- MgSiO3, (100) film, about 10 Å thick (on the ordered crystal's own axes), with Sn for the outermost Si: revTPSS ionization potential 6.4 eV
- chloromagnesite (MgCl₂), 2D sheet, 2 monolayers: PBE+D3 theoretical smallest direct gap 5.884 eV [experimental value: bulk MgCl2 (R-3m): band gap = 9.2 eV]
- BiSbP2O10 [P-1]: PBE (remark: doubtful) mean electron mass 1.15 electron masses
- SnInAgCu (11-20) surface [P3m1], 6.4-Å-thick slab: PBEsol mean distance to the nearest neighbour 2.634 Å, distance between the film's outermost nuclei 4.663 Å, shortest distance between two atoms 2.601 Å